Computed values

| Compound | Space group | System | Theory | Remark | Result |
|---|---|---|---|---|---|
| Hf2MoSiC4 | P3m1 | P3m1 order with 10% unlike pairs | r2SCAN | - | mean atomic volume 14 Å³ per atom |
| C4H10F4PbS2 | P21/c | - | rVV10 | without LO-TO splitting | highest phonon wavenumber at q = 0 (without LO–TO splitting) 3078 cm⁻¹ |
| BaCu4P2 | R-3m | - | HSE06 | - | DOS within ~0.2 eV of EF 0.134 states/eV per atom |
| In5Ga3Te4Se4 | P3m1 | - | MACE-MPA-0+D3(BJ) (machine-learned potential) | - | mean atomic volume 31 Å³ per atom |
| TiNiAl | P63/mmc | in the TiPdAl lattice | LDA | - | DOS within ~0.2 eV of EF 0.750 states/eV per atom; maximum local spin moment 0.000 μ_B |
| MgTiFe4 | F-43m | - | SevenNet-0 (machine-learned potential) | - | K0 145 GPa |
| Nb5W4Co | P4/mmm | -1.5% equibiaxial strain in (100) | r2SCAN+SOC | not the ground state; doubtful | DOS within ~0.2 eV of EF 0.702 states/eV per atom |
| MgNi2Ga | Fm-3m | in the MgPd2Ga lattice | PBEsol | - | computed Eg 0.0 eV |
| MnCo7 | P-6m2 | - | MACE-MPA-0 (machine-learned potential) | - | mean atomic volume 11 Å³ per atom |
| Ag4PbGeS6 | Cm | pressurized to 8 GPa | r2SCAN | - | DOS within ~0.4 eV of EF 0.237 states/eV per atom |
| CsCdBiBr6 | P312 | - | WC | doubtful: it relaxed to a cell whose proportions differ from the given one's by over 8% | mean atomic volume 37 Å³ per atom |
| In4AlP2Sb3 | C2 | strained +5.4% in shear between [001] and [010] | LDA | doubtful: the gap is so narrow that the bands may be crossed or inverted | computed min. direct gap 0.077 eV |
| MgCoIrSn | F-43m | -1.5% biaxial strain in the (110) plane | PBEsol | - | mean atomic volume 15 Å³ per atom |
| Zn4O3S | I-42m | uniaxial strain ε = -1.6% along [110] | B3LYP | - | computed Eg 2.6 eV |
| C10H6Te2 | P-1 | -3.6% equibiaxial strain in (001) | rVV10 | - | computed Eg 1.6 eV |
| GeBiSbTe4 | - | 2D form | r2SCAN | - | hole conductivity effective mass (directional harmonic mean) 0.473 m₀ |